{"formula": "IrCuS₄", "sg": "Cmmm", "xc": "HSE06 hybrid DFT", "remark": "doubtful: it relaxed to a cell whose proportions differ from the given one's by over 8%", "volume per atom [Å³ per atom]": 19}